Calculated properties

Crystal & Symmetry & Functional & Remark & top zone-centre optical mode [cm⁻¹] \\
\hline
Nb$_{2}$WMo$_{6}$ & C2/m & DFT-PBEsol & without LO-TO splitting & 267 \\
TiNbAlN & P$\bar{6}$m2 & DFT-PBEsol & without LO-TO splitting & 590 \\
Mg$_{5}$In$_{6}$Ga & Immm & MACE-MPA-0 (machine-learned potential) & without LO-TO splitting & 184 \\
SrLa2S2F4 & I4/mmm & SevenNet-l3i5 (machine-learned potential) & without LO-TO splitting & 355 \\
KRuPb2O6 & P21/c & DFT-PBEsol & without LO-TO splitting & 620 \\
SrGeN$_{2}$ & I$\bar{4}$2d & PET-OMat-S (machine-learned potential) & without LO-TO splitting & 730 \\
Cr$_{4}$Ga & I4/m & SevenNet-l3i5 (machine-learned potential) & without LO-TO splitting & 247 \\
Ti$_{2}$Co$_{3}$Al$_{2}$ & R3m & PET-OMat-S (machine-learned potential) & without LO-TO splitting & 329 \\